First-principles data

compound & space group & case & measured & method & remark & vacuum work function [eV] \\
\hline
Sr$_{2}$Pd$_{2}$In$_{3}$ intermetallic & C2/m, #12 & (001) slab, 7.0 Å thick & - & HSE06 & - & 3.96 \\
Mg$_{3}$NiIn$_{3}$Ge$_{2}$ (magnesium nickel indium germanide) & P-62m, #189 & (10-10) slab, 12.5 Å thick & - & LDA & - & 4.11 \\
YSc$_{2}$Pd$_{3}$ intermetallic & P4/mmm, #123 & (110) slab, 9.4 Å thick & - & HSE06 & - & 3.32 \\
Zr$_{2}$TiRh$_{3}$ intermetallic & Immm, #71 & (001) slab, 7.3 Å thick & - & r2SCAN+SOC & - & 3.81 \\
LaYRuCu intermetallic & F-43m, #216 & (110) slab, 12.2 Å thick & - & r2SCAN+SOC & - & 2.98 \\
Ru$_{2}$IrSi$_{3}$ (ruthenium iridium silicide) & P4/mmm, #123 & (110) slab, 6.3 Å thick & - & HSE06 & - & 4.98 \\
BaRhCu$_{2}$ intermetallic & - & film, in (11-20) orientation,, roughly 8 angstroms thick, using the ordered phase's crystallographic axes & - & HSE06 & - & 3.16 \\
Rb$_{2}$MnCu$_{2}$Te$_{4}$ (rubidium manganese copper telluride) & - & film, in (110) orientation,, thickness ≈ 8 Å, indices referred to the ordered cell, S substituted for the outermost Te & - & HSE06 & - & 4.57 \\
Ti3In & Pmmn & (001) surface, 10.5 Å film & - & HSE06 & - & 4.14 \\
BaSnBi$_{2}$ intermetallic & - & film, in (001) orientation,, thickness ≈ 9 Å, indices referred to the ordered cell, Sb substituted for the outermost Bi & - & r²SCAN & - & 4.25 \\
TaNb2As & I-4 & (100) surface, 10.3 Å film & - & PBEsol & - & 3.94 \\
Ba$_{2}$Pb intermetallic & Pnma, #62 & (001) slab, 21.2 Å thick & - & SG4 & - & 2.62 \\
BaPtIn2 & Cmcm & (001) surface, 12.0 Å film & - & MVS & - & 3.83 \\
CoAl$_{6}$Ge$_{2}$ (cobalt aluminum germanide) & P-62m, #189 & (10-10) slab, 5.7 Å thick & - & PBEsol & doubtful & 4.37 \\
TaCoTe$_{5}$ (tantalum cobalt telluride) & Cmcm, #63 & isolated sheet, 2-layer & - & HSE06 & - & 5.16 \\
Sc$_{2}$FePt intermetallic & P4/mmm, #123 & (110) slab, 6.7 Å thick & - & HSE06 & - & 3.97 \\
AgGa$_{2}$Al$_{3}$ intermetallic & C2/m, #12 & (010) slab, 8.7 Å thick & - & HSE06 & - & 3.96 \\
NiAs-type CoS & P63/mmc & (10-10) surface, 5.7 Å film & CoS (P63/mmc): work function 4.21 eV (powder, UPS) & LDA & - & 5.51 \\
Ba$_{3}$Rh intermetallic & Cmcm, #63 & (100) slab, 10.6 Å thick & - & PBEsol & - & 2.44 \\
Mg$_{2}$Zn$_{3}$Al$_{2}$ intermetallic & - & film, in (010) orientation,, thickness ≈ 10 Å, indices referred to the ordered cell, Ag substituted for the outermost Mg & - & r²SCAN & doubtful & 4.43 \\
Ni$_{3}$GeSi$_{2}$ & - & film, in (001) orientation,, t$_{film}$ ≈ 8 Å, surface ∥ parent {101}_tet & - & HSE06 & doubtful & 4.66 \\
Nb$_{4}$CoAs (niobium cobalt arsenide) & P4/mcc, #124 & (101) slab, 7.8 Å thick & - & WC & - & 4.14 \\
U3Si & I4/mcm & (101) surface, 7.3 Å film & - & r2SCAN+SOC & - & 3.41 \\
Nb$_{3}$Ru$_{4}$Cu intermetallic & I4/mmm, #139 & (100) slab, 11.0 Å thick & - & HSE06 & - & 4.56 \\
Ti$_{2}$SbTe$_{2}$ & R-3m, #166 & isolated sheet, 3-layer & - & HSEsol & - & 4.79 \\
HfNbSn intermetallic & I4/mmm, #139 & (100) slab, 8.0 Å thick & - & PBEsol & - & 4.39 \\
FePt2Ni & I-4m2 & (100) surface, 7.4 Å film & - & LDA & - & 5.36 \\
Ag$_{6}$Al intermetallic & R-3, #148 & (0001) slab, 9.3 Å thick & - & HISS & - & 4.53 \\
NiCuAl2 & Fm-3m & (110) surface, 10.3 Å film & - & vdW-DF2 & - & 4.78 \\
AgCu4Al2 & - & (100) film, about 8 Å thick (on the ordered crystal's own axes), with Ir for the outermost Ag & - & PBEsol & - & 4.44 \\
Mg$_{5}$Rh$_{6}$Bi intermetallic & - & film, in (010) orientation,, ~13 Å thick ({110} of the parent cubic lattice), outermost Mg replaced by Cd & - & PBEsol & - & 4.63 \\
GaAl2P2Sb & I-4m2 & (100) surface, 6.0 Å film & - & WC & doubtful & 4.97 \\